Calculated properties

We ran HSE06//r²SCAN+rVV10 on the pristine monoclinic HfO2(-111) slab after adding 3.1 HCl per nm² as adsorbate (in-plane supercell area: 1.31 nm2) (remark: a rebuilt layer, which a real surface needn't reach) and found that its highest occupied level of the slab's upper half (relative to vacuum) is -8.02 eV and its lowest unoccupied level of the slab's upper half (relative to vacuum) is -2.23 eV.
When germanium (100) surface, initially bare with p(2×2) buckled dimers, with 3.1 × 10¹⁴ I atoms/cm² adsorbed (in-plane supercell area: 1.28 nm2) is calculated with HSE06//r²SCAN+rVV10 (remark: r2SCAN+rVV10 missed its lab check on level shifts), the highest occupied level of the slab's upper half (relative to vacuum) is -5.71 eV and the lowest unoccupied level of the slab's upper half (relative to vacuum) is -4.62 eV.
We ran HSE06//r²SCAN+rVV10 on initially clean GaN(10-10) with 4.1 nm⁻² of N replaced, each by 3 Br (in-plane supercell area: 0.99 nm2) (remark: a rebuilt layer, which a real surface needn't reach) and found that its highest occupied level of the slab's upper half (relative to vacuum) is -7.37 eV and its lowest unoccupied level of the slab's upper half (relative to vacuum) is -3.93 eV.
We ran r²SCAN+rVV10 on HCl/a-Al2O3 (coverage 14.4 nm⁻², clean starting surface) (in-plane supercell area: 1.11 nm2) (remark: a rebuilt layer, which a real surface needn't reach; one patch of a glass that a learned potential made) and found that its highest occupied level of the slab's upper half (relative to vacuum) is -8.16 eV and its lowest unoccupied level of the slab's upper half (relative to vacuum) is -3.34 eV.
We ran HSE06//r²SCAN+rVV10 on SrO-ended tetragonal SrTiO3(001) after HCl adsorption at 0.8 per nm² on the bare surface (in-plane supercell area: 1.21 nm2) and found that its highest occupied level of the slab's upper half (relative to vacuum) is -5.88 eV and its lowest unoccupied level of the slab's upper half (relative to vacuum) is -2.25 eV.
When 4H-SiC(0001):H (1 ML H on the top Si layer) after substitution of 9.2 H nm⁻² by I (in-plane supercell area: 0.98 nm2) is calculated with r²SCAN+rVV10 (remark: a rebuilt layer, which a real surface needn't reach; on the hexagonally stacked one of this polytype's two terraces; this method missed its lab check on level shifts), the highest occupied level of the slab's upper half (relative to vacuum) is -5.69 eV and the lowest unoccupied level of the slab's upper half (relative to vacuum) is -4.73 eV.
When the pristine monoclinic WO3(001) slab after adding 1.8 HCl per nm² as adsorbate (in-plane supercell area: 1.08 nm2) is calculated with HSE06//r²SCAN+rVV10, the highest occupied level of the slab's upper half (relative to vacuum) is -8.36 eV and the lowest unoccupied level of the slab's upper half (relative to vacuum) is -6.22 eV.